Compound & Space group & Method & Result \\
\hline
Ba$_{5}$Nb$_{2}$O$_{9}$(O$_{2}$) & C2/c & r2SCAN meta-GGA & shear modulus 39 GPa; Young's modulus 100 GPa \\
cubic PrAlO$_{3}$ & - & a learned potential, on slabs that it relaxed and DFT didn't & mean surface energy of the equilibrium shape, from slabs that a learned potential relaxed and DFT didn't 1.90 J/m²; share of the equilibrium shape on its main form of face, from slabs that a learned potential relaxed and DFT didn't 66 %; flatness of the equilibrium shape, from slabs that a learned potential relaxed and DFT didn't 1; elongation of the equilibrium shape, from slabs that a learned potential relaxed and DFT didn't 1; sphericity of the equilibrium shape, from slabs that a learned potential relaxed and DFT didn't 0.97 \\
Rh$_{2}$IrS$_{4}$ & C2/m & r2SCAN+rVV10 & volume 15.9 Å³/atom \\
TlIn$_{2}$F$_{7}$ & C2/m & r2SCAN+rVV10 & formation energy -2.70 eV/atom \\